ordered CdTe0.5Se0.5 [Pmc21, no. 26]
functional: r2SCAN+D4
remark: doubtful: it includes the strain energy of another functional's geometry
mixing energy relative to CdTe and CdSe in the P63mc structure: 9.258 meV atom⁻¹

ordered CdTe0.375Se0.625 [Cm, no. 8]
functional: HSE03
remark: doubtful: it includes the strain energy of another functional's geometry
mixing energy relative to CdTe and CdSe in the P63mc structure: 11.30 meV atom⁻¹